Simulation summary

layered monoclinic GeSe2, As_Ge defect, site 4e at 0.16 0.5 0.3, in the growth that favours it most; r²SCAN+rVV10 with HSE06 band edges; defect formation energy with EF halfway between the VBM and CBM: 0.81 eV
Cu2InGaS4 (I-4), N on S's site, in the growth that favours it most; r²SCAN with HSE06 band edges; formation energy E_f of the defect with charge 0 for a Fermi level at the top of the valence band: 2.23 eV; formation energy E_f of the defect with charge -1 for a Fermi level at the top of the valence band: 3.00 eV
monoclinic Cs6GaSb3 (P21/m, No. 11), (10-1) surface plane, Cs termination above 2 Cs, Sb, Cs and 2 Sb, from the bulk band edges; HSE06 hybrid DFT; IP: 1.99 eV
BiTe2Br4 (P-1), (01-1) surface, ending in 2 Br over TeBr2; r²SCAN+rVV10; surface formation energy: 0.15 J/m^2
HfZrO4 (Pc), Sr on Hf's site next to Ti on Hf's site, an ordered alloy; r2SCAN meta-GGA; metastable (-1/-2) defect level above the top of the valence band: 0.36 eV
tetragonal CoPdP (P4/nmm, No. 129); r2SCAN meta-GGA; cell volume per atom: 12.4 Å³ per atom
orthorhombic YMg10Ag2 (Fmmm, No. 69), (010) surface plane, YMg2 termination above 2 Mg; r2SCAN meta-GGA; E_vac − EF: 3.49 eV
ScxBi1−xVO4 (x = 0.125) (I41/amd, No. 141), random mixed crystal; HSE06 hybrid DFT; calculated bandgap energy: 3.85 eV
tetragonal V3Ir2Pt (P4/mmm, No. 123), (001) surface plane, a half layer of Pt termination above V; r2SCAN meta-GGA; μ_loc (topmost V atoms): 1.01 μ_B
orthorhombic Mg5Se4S (Immm, No. 71), F_S defect, in the growth that favours it most; r²SCAN with HSE06 band edges (remark: further charges may be stable); defect formation energy with EF halfway between the VBM and CBM: 0.27 eV
hexagonal Nb2NiAl3 (P63/mmc, No. 194), (0001) surface plane, Nb termination above Ni; r2SCAN meta-GGA; E_vac − EF: 3.68 eV
orthorhombic Ta2Pt3Se8 (Pbam, No. 55), Vac_Pt defect, site 2a at 0 0 0; r²SCAN with HSE06 band edges (remark: further charges may be stable); N_unpaired (q = +2): 0.00; N_unpaired (q = 0): 2; N_unpaired (q = -1): 1; N_unpaired (q = -2): 0.00